Simulation summary

Mo (Im-3m), freestanding (110) thin film (t = 2.9 nm), 13 layers of atoms, upper face decorated with ordered hydrogen adatoms (7.1 nm⁻²), J ∥ [1-1-1], T = 300 K by RPBE on rescaled r2SCAN geometries (remark: not checked against measurements) → ballistic conductance per unit width at E − EF = -0.2 eV 39.4 G₀/nm, ballistic conductance per unit width at E − EF = -0.1 eV 41.2 G₀/nm, ballistic conductance per unit width at E − EF = +0.1 eV 45.1 G₀/nm, ballistic conductance per unit width at E − EF = +0.2 eV 48.8 G₀/nm
wurtzite GaN (P63mc), Ti on Ga's site, net spin 0 μB at charge +1 and 1 μB at charge 0 by HISS + one-dimensional multiphonon theory with HSE06 coupling (remark: other routes probably dominate; depends on where the coupling is taken; such values missed their lab check badly, and real capture can be far faster) → σn (direct multiphonon, 300 K, q = +1) 2e-17 cm²
a-In–Ga–Zn–O with cation ratio In:Ga:Zn = 1:1:4, Ga atom (bonded to 4 O; 3.10 Å from the defect) at interstitial H (charge -1; as a hydroxyl; nearest metals Zn at 2.4 Å, Zn at 2.4 Å, Ga at 3.1 Å, In at 3.4 Å and Ga at 3.4 Å) by DFT-r2SCAN (remark: not checked against measurements; a learned potential made the glass; metals trap two of the electrons, and in HSE06 such forms are almost never as stable as charge +1; without the cell's charged background, about 0.2 eV higher per unit of positive charge; with the core hole its sign may differ) → Ga 1s BE shift (initial state only) vs. mean Ga BE of the defect-free film -0.46 eV, Ga 1s BE shift (initial state only, same atom, defective minus pristine) 0.07 eV
the reaction Ru(EtCp)2* + O* → Ru(cyclo[C(CH2CH2)CHCHCHCH])(EtCp)* + OH* on Ru(10-11) by optB88-vdW//rev-vdW-DF2 (remark: the same calculation in rev-vdW-DF2 missed its lab check) → activation energy Ea (reference: reactants adsorbed separately) 1.64 eV
pristine W(110), reaction [CH2O]* + HfI4 → I* + [CH2O]HfI3* at a full inhibitor layer of trimethoxy(propyl)silane (bound by Si(nPr)(OMe)3 → SiC5H13O2* + CH2O* + ½ H2; 2.0 per nm²), A = 1.48 nm², P = 10 Pa by transition-state theory on rev-vdW-DF2//r2SCAN+rVV10 (remark: not checked against measurements; from a constrained structure, not a true saddle; the true top may be higher; with estimated vibrations) → base-10 logarithm of the unimolecular rate constant from the adsorbed state in s⁻¹ at 250 °C 3.2
amorphous Si3N4 with 4.3 NH2 and 4.3 NH per nm², (cyclopentadienyl)tris(dimethylamido)hafnium adsorbed on a full inhibitor layer of butanal (bound by butanal → C4H8O*; 0.9 per nm²), 1.16 nm² cell, gas at 10 Pa by transition-state theory on ωB97M-V//r2SCAN+rVV10 (remark: not checked against measurements; one patch of a glass that a learned potential made; the slab has a lower form; with estimated vibrations) → log10(θ) at adsorption-desorption equilibrium for the intact molecule, 250 °C, reactions ignored -2.9
MoO2Cl2 + CH3OH → MoO2(CH3O)Cl + HCl (gas-phase protonolysis) by transition-state theory with Eckart tunneling on PBE0-D3(BJ)//ωB97X-D3(BJ) (remark: the same calculation in ωB97M-V missed its lab check on rates) → base-10 logarithm of the limiting high-pressure rate constant k∞ in cm³ molecule⁻¹ s⁻¹ at 100 °C -17.9, base-10 logarithm of the limiting high-pressure rate constant k∞ in cm³ molecule⁻¹ s⁻¹ at 200 °C -17.2, base-10 logarithm of the limiting high-pressure rate constant k∞ in cm³ molecule⁻¹ s⁻¹ at 300 °C -16.6, base-10 logarithm of the limiting high-pressure rate constant k∞ in cm³ molecule⁻¹ s⁻¹ at 400 °C -16.2
F-43m phase of GaAs with Zn-for-Ga substitution at 6.25% of the Ga positions (doping level 1.4×10²¹ cm⁻³), periodically doped with neutral impurities, r2SCAN cell parameters from before doping, excluding SOC by HSE06 on r2SCAN geometries (remark: not checked against measurements) → valence-band shift ΔEv relative to the undoped crystal, aligned at the host cores 0.134 eV, VBM spectral weight 98 %, atom-projected weight of Zn at the valence band edge EV 2.6 %, energy shift of the bottom of the conduction band on doping, with the cores of the host atoms lined up 0.114 eV, Bloch spectral weight of the CB edge 97 %, zinc character of the conduction band edge 1.6 %